DFT results

| compound | symmetry | method | mean atoms-in-molecules (AIM) basin volume for Ba [Å³] | mean atoms-in-molecules (AIM) basin volume for Ti [Å³] | mean atoms-in-molecules (AIM) basin volume for S [Å³] |
|---|---|---|---|---|---|
| Ba$_{2}$S$_{8}$Ti$_{3}$ | C2/m | r2SCAN+rVV10 | 28.2 | 9.0 | 29.6 |